| crystal | symmetry | theory | ρ [g/cm^3] | mean distance to the closest neighbouring atom [Å] | lattice parameter along the a axis [Å] | b lattice parameter [Å] | c-axis length [Å] | β (conventional cell) [°] |
|---|---|---|---|---|---|---|---|---|
| C5H4N2S2 | P21/m, #11 | r2SCAN+D3(BJ) | 1.686 | 1.240 | 6.311 | 6.419 | 7.946 | 107.1 |